HSE06 predicts that a S substitutional on O paired with a W substitutional on Hf in monoclinic hafnium(IV) oxide (charge -1, spin 3/2, on the O site with 3 Hf at a mean 2.08 Å, about C1 symmetry, nucleus: W with 5 O at 2.02 to 2.20 Å and 1 S at 2.29 Å, part of the defect and with the most spin) (remark: transition-metal guests' couplings missed their lab check; much of the isotropic part may be the PAW potential's error; the PAW potential made test molecules' isotropic parts too large; the orbital term is left out, and may be large; the isotropic part lacks core polarization; in a test radical the isotropic part was over 25% off the all-electron value) has a smallest-magnitude principal value of A(¹⁸³W) of -134 MHz, a ¹⁸³W A-tensor principal component with the second-largest absolute value of -139 MHz and a ¹⁸³W principal hyperfine coupling constant of largest magnitude of -139 MHz.

HSE06 predicts that W on Hf's site next to a vacancy of O in HfZrO4 (space group Pc) (polar orthorhombic phase, Hf and Zr in alternate (001) planes, charge -1, spin 1/2, on the O site with 1 Hf and 2 Zr at a mean 2.11 Å, about C1 symmetry, nucleus: W with 5 O at 2.02 to 2.28 Å and 1 Zr at 2.81 Å, part of the defect and with the most spin) (remark: transition-metal guests' couplings missed their lab check; this charge is never the stable one; the ground state is unsure; much of the isotropic part may be the PAW potential's error; the PAW potential made test molecules' isotropic parts too large; the orbital term is left out, and may be large; the isotropic part lacks core polarization; in a test radical the isotropic part was over 25% off the all-electron value) has a smallest-magnitude principal value of A(¹⁸³W) of -88.1 MHz, a ¹⁸³W A-tensor principal component with the second-largest absolute value of -118 MHz and a ¹⁸³W principal hyperfine coupling constant of largest magnitude of -168 MHz.